Computed values

When IrWO5 (Amm2) is calculated with DFT-PBEsol, the density of states within about 0.2 eV of the Fermi level is 0.237 states/eV per atom. When Co3PbN (Pm-3m) is calculated with DFT-PBEsol, the density of states within about 0.2 eV of the Fermi level is 0.956 states/eV per atom, the spin polarisation near the Fermi level is -22.78 %, the shear modulus (Hill average) is 72.18 GPa, the Young's modulus (Hill average) is 189.9 GPa, the elastic constant C11 is 271.6 GPa and the elastic constant C12 is 122.0 GPa. We ran vdW-DF-cx on HfZr2Ti2N5 (R3m) ((0001) plane strained biaxially by +0.75%) and found that its density of states within about 0.2 eV of the Fermi level is 0.384 states/eV per atom. When CdPbSe2 (P4mm) (at a pressure of 1 GPa) is calculated with DFT (LDA), the density of states within about 0.2 eV of the Fermi level is 0.180 states/eV per atom and the mean Fermi velocity is 5.595 10⁵ m/s. We ran DFT-PBEsol on TiNbRu2 (P4/mmm) and found that its density of states within about 0.2 eV of the Fermi level is 0.898 states/eV per atom, its mean Fermi velocity is 3.502 10⁵ m/s, its shear modulus (Hill average) is 76.78 GPa, its Young's modulus (Hill average) is 208.6 GPa, its elastic constant C11 is 350.1 GPa and its elastic constant C12 is 179.4 GPa. When Au3Cd (Fm-3m) is calculated with DFT-r2SCAN, the density of states within about 0.2 eV of the Fermi level is 0.265 states/eV per atom. We ran rev-vdW-DF2 on Ir3Pb (Pm-3m) and found that its density of states within about 0.2 eV of the Fermi level is 1.462 states/eV per atom. We ran DFT-PBEsol on CaPbH4 (P-6m2) and found that its density of states within about 0.2 eV of the Fermi level is 0.059 states/eV per atom.